At the PET-OMAD-S (machine-learned potential) level, Ta2Al3C4 [P63/mmc] shows a volume of 11.0 Å3/atom. According to r2SCAN meta-GGA, SnGeN2 [Ima2] (-1.5% biaxial strain in the (001) plane) has a volume of 13.6 Å3/atom.